First-principles data

formation of the SiH3⁺ fragment ion via e⁻ + Co(SiH3) → Co + SiH3⁺ + 2e⁻ in the gas phase
functional: B2GP-PLYP-D3(BJ)//ωB97X-D3(BJ)
remark: not checked against measurements
thermochemical threshold Eth(0 K): 10.52 eV

unsupported (101) thin film of polar orthorhombic HfO2 (space group Pmn21) with a thickness of 5 metal-atom layers, Miller indices based on a 3.4 × 5.1 × 3.8 Å unit cell, unpassivated, surfaces named according to the polarization before relaxation
functional: LDA on r2SCAN+rVV10 geometries
remark: not checked against measurements; the film left that phase as it relaxed, and what it became depends on the search
slab energy in excess of the bulk crystal divided by the total area of both surfaces: 1.764 J m⁻²
relative energy ΔE referenced to monoclinic P21/c bulk: 676.5 meV per cation
vacuum level on the side the polarization points toward minus that on the opposite side: -0.04 eV

β-Si3N4(0001) with 6.0 NH2/nm² and 6.0 NH/nm², band of the rock of CH3 bonded to N (the 3rd highest in wavenumber of 3 such; 4 modes per cell) at the reacting site after the step N-H* + SiMe2(NMe2)2 → N-SiMe(NMe2)2* + CH4, 1.5 nm² surface cell
functional: PBEsol
remark: such values missed their lab check in r2SCAN+rVV10; the product may have lower forms
intensity-weighted mean harmonic frequency: 1049 1/cm

reaction of Si(SiH3)F2-SiH3 with H2O2/HCl in water (Si-Si bond oxidation, silicon cluster model), +3 explicit H2O, [preassociated etchant] = 1 M, stepwise oxidation
functional: PBE0-D3(BJ)/SMD//B3LYP-D4
remark: this method missed its lab check; in ωB97M-V/SMD it lies below a neighboring minimum, so is no barrier from that side
Gibbs free energy of the first transition state (Si-O bond formation and H transfer) relative to the separated reactants at 25 °C: 49.2 kJ/mol

OH-terminated α-cristobalite SiO2(101), 4.9 single SiOH/nm², reaction O-Hf(NEtMe)3* + N2H4 → O-Hf(NEtMe)2(NHNH2)* + HNEtMe (co-reactant's ligand exchange; following O-H* + Hf(NEtMe)4 → O-Hf(NEtMe)3* + HNEtMe; the grafted Hf is bonded to one O and one OH of the surface), 1.63 nm² supercell
functional: rev-vdW-DF2//r2SCAN+rVV10
remark: not checked against measurements; includes a rearrangement after desorption; other bonds change too
energy cost of desorbing the gaseous product from the surface: -0.06 eV

non-crystalline In–Ga–Zn oxide with [In]:[Ga]:[Zn] = 3:1:2, O atom (bonded to 2 In and 1 Zn; 3.81 Å from the defect) at an O vacancy (charge +2; the missing O was bonded to 2 In and 2 Zn; nearest metals Zn at 2.1 Å, In at 2.4 Å, In at 2.5 Å, Zn at 2.5 Å and In at 3.2 Å)
functional: r²SCAN
remark: such values missed their lab check; a learned potential made the glass; the sign means little, as η is near 1
C_Q (e²qQ/h) of ¹⁷O: -3.41 MHz
EFG asymmetry parameter η: 0.96

two-atom system of uncharged Ar and Tc in free space, lowest state found, referenced to the free atoms
functional: scalar-relativistic LDA
remark: not checked against measurements
E_int at R = 1.2 Å: 48.47 eV
E_int at R = 1.3 Å: 31.95 eV
E_int at R = 1.4 Å: 20.98 eV
E_int at R = 1.5 Å: 13.71 eV
E_int at R = 1.6 Å: 8.900 eV
E_int at R = 1.8 Å: 3.599 eV

wurtzite AlN alloyed with Er at 50% of the cation sites, zero stress, single Al24Er24N48 SQS, homogeneous polarization switching via the nonpolar h-BN-like phase
functional: LDA
remark: the same calculation in r2SCAN+rVV10 missed its lab check; real films switch at far lower fields
Ec,int from the path's maximum slope, forward direction: 11.4 MV/cm
intrinsic Ec from the steepest slope of the path (backward): 11.7 MV/cm

hexafluoroacetylacetone (enol) adsorbed on Si(100)-(2×1), with one OH and one H on each dimer, and every OH on the same side of the row, not dissociated, surface concentration 0.85E14 cm-2
functional: r2SCAN+rVV10
remark: not checked against measurements; at best metastable, as a reacted form is lower in r2SCAN+rVV10
adsorption energy, defined as E(adsorbate/surface) − E(surface) − E(free adsorbate): -0.67 eV

amorphous InGaZnO4, In atom (neighbours O at 2.04, 2.07, 2.08, 2.19 and 2.27 Å; nearest metal Ga at 2.92 Å; 2.31 Å from the defect) at an O vacancy (charge +2; the missing O was bonded to 2 In and 1 Ga; nearest metals In at 2.3 Å, Ga at 2.9 Å, In at 3.0 Å, Ga at 3.7 Å and Ga at 3.8 Å)
functional: r2SCAN ΔSCF
remark: not checked against measurements; a learned potential made the glass; without the cell's charged background, about 0.2 eV higher per unit of positive charge
In 3d chemical shift in binding energy, referenced to the average of all In sites in the defect-free film: 0.09 eV

Si(OEt)4 adsorbed on hydroxylated bixbyite Y2O3(111), with 3.1 bridging OH per nm², not dissociated, surface concentration 0.52E14 cm-2
functional: r2SCAN+rVV10
remark: not checked against measurements
adsorption energy, defined as E(adsorbate/surface) − E(surface) − E(free adsorbate): -2.62 eV

amorphous In-Zn oxide (In:Zn = 2:1), O atom (bonded to 2 In and 2 Zn; 3.80 Å from the defect) at interstitial H (charge -1; as a hydroxyl; nearest metals Zn at 2.5 Å, Zn at 2.6 Å, In at 2.6 Å, In at 2.6 Å and In at 2.8 Å)
functional: r²SCAN
remark: not checked against measurements; a learned potential made the glass; it may ionize in a larger cell; metals trap two of the electrons, and in HSE06 such forms are almost never as stable as charge +1; includes a lasting rearrangement of the glass; without the cell's charged background, about 0.2 eV higher per unit of positive charge; with the core hole its sign may differ
initial-state O 1s core-level binding energy shift relative to the O average in the defect-free film: -0.19 eV
initial-state O 1s core-level binding energy shift relative to the same atom in the defect-free structure: -0.07 eV

the reaction CH3OH* → CH3* + OH* on Mo(110) precovered with 6.2 Br per nm², 1.12 nm² cell
functional: optB88-vdW//rev-vdW-DF2
remark: the same calculation in rev-vdW-DF2 missed its lab check on clean surfaces' barriers; a structure isn't fully relaxed
forward activation barrier from the adsorbed reactant: 1.39 eV
transition-state energy relative to the separately adsorbed products: 2.73 eV
TS energy vs. gas-phase reactant: 0.49 eV
transition-state energy relative to that on the clean surface, both referenced to the gas phase: 0.34 eV

the reaction AlH2(N(CH3)3)* → AlH2* + N(CH3)3* on Al-terminated θ-CuAl2(001)
functional: optB88-vdW//rev-vdW-DF2
remark: the same calculation in rev-vdW-DF2 missed its lab check
forward activation barrier from the adsorbed reactant: 0.77 eV

ZnO(0001) (wurtzite, hydroxylated, bridging OH 5.6/nm²), reaction O-H* + SiMe3(NMe2) → O-SiMe3* + HNMe2 (SiMe3(NMe2) = (dimethylamino)trimethylsilane), 1.08 nm² supercell, gas pressure 10 Pa
functional: transition-state theory on HSE06-D3(BJ)//r2SCAN+rVV10
remark: r2SCAN+rVV10 missed its lab check on sticking probabilities; a lower path may exist; includes a rearrangement of the surface; the polar slab has an unscreened field; with estimated vibrations
log10 of net reaction events per site per second at 150 °C, disregarding competing reactions: -3.3
log10 of net reaction events per site per second at 250 °C, disregarding competing reactions: -3.3
log10 of net reaction events per site per second at 350 °C, disregarding competing reactions: -3.3
log10 of net reaction events per site per second at 450 °C, disregarding competing reactions: -3.3

gas-phase reaction CF3SO3H⁻ (weakly bound complex) → CF2SO2OH + F⁻, parent molecule: trifluoromethanesulfonic acid
functional: ωB97M-V//ωB97X-D3(BJ)
remark: not checked against measurements
dissociation energy D_0: 3.59 eV

hcp Ru (P63/mmc)
functional: r²SCAN
remark: not checked against measurements
Ru s-state weight in the summed PDOS at EF: 4 %
Ru-p fraction of the projected DOS at the Fermi energy: 3 %
Ru d contribution to the projected density of states at the Fermi level: 93 %

non-crystalline In–Ga–Zn oxide with [In]:[Ga]:[Zn] = 4:1:1, O atom (bonded to 3 In; 2.20 Å from the defect) at an O vacancy holding one H (charge +1; as H on metal; the missing O was bonded to 4 In; nearest metals In at 2.0 Å, In at 2.1 Å, In at 2.2 Å, In at 2.8 Å and In at 3.7 Å)
functional: HSE06 on r2SCAN geometries
remark: such values missed their lab check; a learned potential made the glass
C_Q (e²qQ/h) of ¹⁷O: 5.60 MHz

the reaction AlCpI* → Al(Cp)* + I* on Al/Ni-terminated NiAl(110)
functional: harmonic transition-state theory on optB88-vdW//rev-vdW-DF2
remark: the same calculation in rev-vdW-DF2 missed its lab check on barriers; no saddle was found on the path
log10 of the rate constant of the forward reaction in s⁻¹ at 200 °C: 13.0
log10 of the rate constant of the forward reaction in s⁻¹ at 300 °C: 13.0
log10 of the rate constant of the forward reaction in s⁻¹ at 400 °C: 13.1
common logarithm of the rate constant of the back reaction in s⁻¹ per site, at 300 °C and unit coverages: 9.7

gas-phase dissociative electron attachment e⁻ + SnCl3(StBu) → SnCl3 + StBu⁻
functional: r2SCAN-D4//ωB97X-D3(BJ)
remark: not checked against measurements
thermochemical threshold Eth(0 K): 0.72 eV

cubic zinc-blende Al0.67Sc0.33N with 4.17% of the cations substituted by B, cell and ions relaxed to zero stress, single Al30Sc16B2N48 SQS cell
functional: PBEsol
remark: the same calculation in HSE06 missed its lab check
calculated band gap Eg (counting any defect levels): 2.57 eV

free-standing (10-11) film of 6 cation layers cut from hexagonal (P-3m1) La2O3, Miller indices referred to a 3.9 × 3.9 × 6.1 Å cell, clean surface
functional: r2SCAN+rVV10
remark: not checked against measurements
layer-averaged bond length for cation layer 1 (layer 1 outermost, both faces averaged): 2.364 angstrom
layer-averaged bond length for cation layer 2 (layer 1 outermost, both faces averaged): 2.456 angstrom
layer-averaged bond length for cation layer 3 (layer 1 outermost, both faces averaged): 2.434 angstrom

perovskite cell of 8 SrTiO3 units with co-substitution of 1 Ti by Zn and 2 Sr by La, lowest-energy configuration found, zero stress, space group P1, pseudocubic axes with a ≤ b ≤ c
functional: PBEsol
remark: not checked against measurements; omits the quantum motion that keeps real SrTiO3 non-polar; includes local shifts around the defects
average a-axis polar displacement of titanium atoms: 0.048 angstrom
avg. Ti polar shift ∥ b: 0.043 angstrom
c component of the average Ti polar displacement: 0.057 angstrom

alpha-quartz GeO2, tungsten substitutional on germanium, under the most favourable growth conditions for the dopant, Δμ_W = -1.38 eV and Δμ_Ge = 0 eV relative to the elemental phases
functional: r2SCAN with HSE06 band edges
remark: not checked against measurements
formation energy (charge +2, Fermi level at VBM): -5.26 eV
formation energy (charge +1, Fermi level at VBM): -1.92 eV
formation energy (charge 0, Fermi level at VBM): 2.91 eV
defect formation energy at mid-gap: 0.23 eV

bare W(110) slab, reaction MoCl5 → MoCl4* + Cl* at a full inhibitor layer of bis(dimethylamino)dimethylsilane (bound by SiMe2(NMe2)2 → SiC4H12N* + C2H6N*; 1.3 per nm²), surface cell area 1.48 nm²
functional: optB88-vdW//r2SCAN+rVV10
remark: not checked against measurements; an unconfirmed saddle; the inhibitors move aside, over an unknown barrier
TS energy relative to separated reactants: -3.39 eV
inhibitor-induced shift in transition-state energy (inhibited minus uninhibited surface, each at its best site): 2.61 eV

Cl-terminated Ge(001)-(2×1), neutral Si atom on Ge's site, 1.28 nm² supercell
functional: r2SCAN+rVV10
remark: this method missed its lab check
E_seg(9→6), negative = favourable: 0.00 eV

4H-SiC (P63mc), P on Si's site next to interstitial H, 4H polytype, charge 0, on the Si site with 4 C at 1.89 to 1.90 Å, atom: P with 1 H at 1.58 Å and 4 C at 1.84 to 1.98 Å, part of the defect
functional: r²SCAN
net Bader charge on P in the ground state: 2.11 e

second intermediate in the aqueous cleavage of the Si-O bond of Si(OH)2-O in the ring Si(OH)2O(SiH2O)4 (a cluster model of SiO2) by HF with H3O⁺, 3 further explicit waters, etchant at 1 mol/L, its parts already together, associative path; at this point: adduct
functional: B3LYP-D4/C-PCM
length of the Si–O bond to the leaving group: 1.650 angstrom
new-bond length d(Si–F): 1.691 angstrom
angle between the newly formed bond and the leaving-group bond: 94 degrees

CH3CH* dissociation into CH3C* and H* on the Si-terminated C49-TiSi2(021) surface (a < c < b)
functional: harmonic transition-state theory on RPBE//rev-vdW-DF2
log10 of the rate constant of the forward reaction in s⁻¹ at 200 °C: 5.8
log10 of the rate constant of the forward reaction in s⁻¹ at 300 °C: 7.0
log10 of the rate constant of the forward reaction in s⁻¹ at 400 °C: 7.9
common logarithm of the rate constant of the back reaction in s⁻¹ per site, at 300 °C and unit coverages: 3.9

gas-phase ligand-exchange reaction BCl3 + Al(CH3)3 → BCl2CH3 + Al(CH3)2Cl
functional: ωB97M-V//ωB97X-D3(BJ)
remark: not checked against measurements
enthalpy of reaction at 298 K: -114.2 kJ/mol
reaction free energy ΔG at 100 °C and 1 bar: -119.8 kJ/mol
reaction free energy ΔG at 200 °C and 1 bar: -121.1 kJ/mol
reaction free energy ΔG at 300 °C and 1 bar: -122.4 kJ/mol
reaction free energy ΔG at 400 °C and 1 bar: -123.6 kJ/mol

θ-Al2O3 (C2/m), fluorine substitutional on oxygen, charge 0, spin 1/2, on the O site with 3 Al at a mean 1.79 Å, about Cs symmetry, nucleus: Al with 6 O at 1.84 to 2.01 Å, 3.23 Å from the atom with the most spin, mean of 2 alike
functional: PBEsol on HSE06 geometries
remark: this charge is never the stable one; the sign means little, as η is near 1
aluminum-27 nuclear quadrupole coupling eQV_zz/h: 2.95 MHz

the aqueous cleavage of the Si-O bond of Si(CH3)-O at a corner of the cage Si4O6, whose other corners bear H (a cluster model of a low-k organosilicate) by acid hydrolysis with H3O⁺, 3 further explicit waters, etchant at 1 mol/L, direct path with no adduct
functional: PBE0-D3(BJ)/SMD//B3LYP-D4
remark: this method missed its lab check; probably too high, as the hydronium must stay beside the bond
Gibbs free energy of the reactant complex relative to the separated reactants at 25 °C: 28.2 kJ/mol
free-energy barrier from the separated reactants for forming one Si–O bond and cleaving another Si–O bond with 2 hydrogen transfers at 25 °C: 77.0 kJ/mol
G_rel of the product complex (25 °C, reference: infinitely separated reactants): -24.6 kJ/mol